Formula	System	Method	Remark	Result
WF + F⁺ + 2e⁻ channel in the electron ionization of gas-phase WF2	-	B2GP-PLYP-D3(BJ)//ωB97X-D3(BJ)	not checked against measurements; a ground state's spin is unsure	reaction threshold energy from thermochemistry at 0 K 23.91 eV
amorphous HfO2 with 6.7 OH groups/nm²	O atom (bonded to H and C; donating an H bond to O) of intact adsorbed HCOOH, surface coverage 0.84 nm⁻²	r²SCAN ΔSCF on r²SCAN+rVV10 geometries	not checked against measurements; one small patch, and a learned potential made the glass; at best metastable, as a reacted form is lower	O 1s BE shift (ref. O bound to H and C in HCOOH gas) -2.45 eV; initial-state part of the O 1s shift (relative to O bonded to H and C in gaseous HCOOH) -0.48 eV; final-state (screening) part of the O 1s shift (relative to O bonded to H and C in gaseous HCOOH) -1.97 eV